the gas-phase dissociative electron attachment e⁻ + ZnMe(OEt) → Zn(OEt) + CH3⁻
functional: B2GP-PLYP-D3(BJ)//ωB97X-D3(BJ)
remark: not checked against measurements
0 K thermochemical threshold energy: 3.19 eV

electron-impact cracking of SiF(NH2)2 gas to SiF(NH2)⁺ + NH2 + 2e⁻
functional: PBE0-D3(BJ)//ωB97X-D3(BJ)
remark: not checked against measurements
0 K thermochemical threshold energy: 11.76 eV

gas-phase ion-pair dissociation e⁻ + MoCl(NH2) → Mo(NH2)⁺ + Cl⁻ + e⁻
functional: ωB97M-V//ωB97X-D3(BJ)
remark: not checked against measurements
0 K thermochemical threshold energy: 7.61 eV

gas-phase dissociative ionization e⁻ + Al(vinyl)2 → Al(vinyl) + C2H3⁺ + 2 e⁻
functional: CCSD(T)//ωB97X-D3(BJ)
remark: not checked against measurements
0 K thermochemical threshold energy: 10.83 eV